Compound; Space group; Functional; Electron-phonon coupling λ with 0.1 holes per atom in r2SCAN; Logarithmic mean energy of the phonons that couple with 0.1 holes per atom in r2SCAN [meV]; Superconducting temperature by anisotropic theory with 0.1 holes per atom in r2SCAN [K]; Superconducting temperature with 0.1 holes per atom in r2SCAN [K]
AgCdAlTe3; Cm; r²SCAN; 0.20; 7.1; 0.0; 0.0
CuCdAuSiTe4; I-4; r²SCAN; 0.51; 6.9; 0.9; 0.8